{"formula": "O vacancy near the amorphous SiO2/amorphous InGaZnO4 interface", "case": "6.3 Å from interface 2 in a-InGaZnO4, coordinated by 2 In and 2 Zn", "xc": "r2SCAN meta-GGA", "remark": "one site in one model; shallow levels aren't counted; a lower structure may be missing", "stable charge across the gap of amorphous InGaZnO4 [e]": 2}
{"formula": "oxygen vacancy with 2 incorporated fluorine atoms near the interface of amorphous HfO2 on amorphous InGaZnO4", "case": "in the amorphous InGaZnO4, 0.8 Å away from interface 1", "xc": "HSE06 hybrid DFT", "remark": "one site in one model; shallow levels aren't counted; includes a wider rearrangement of the stack", "stable charge across the gap of amorphous InGaZnO4 [e]": 0.00}
{"formula": "oxygen-vacancy–chlorine complex near the interface of an amorphous Al2O3 film on amorphous InGaZnO4", "case": "in the amorphous InGaZnO4, 2.4 Å away from interface 1", "xc": "r2SCAN meta-GGA", "remark": "one site in one model; shallow levels aren't counted", "stable charge across the gap of amorphous InGaZnO4 [e]": 1}